First-principles data

Compound; Space group; Case; Theory; Calculated smallest direct gap [eV]; measured
orthorhombic tin monoxide; Pmn2₁; sheared by +1.2% between the [100] and [001] axes; r2SCAN+rVV10; 2.353; unstrained SnO (P4/nmm): smallest direct gap = 2.27 eV